Computed values

Compound  Space group  Functional  Surface energy γ [J/m2]
(231) Ta4W surface  I4/m  PBEsol  2.99
(331) antifluorite Mg2Si surface  -  r2SCAN  0.85
(111) ZrTi2S surface  P42/n  r2SCAN  1.63
(010) GaAlO3 surface  Pna21  r2SCAN+rVV10  1.82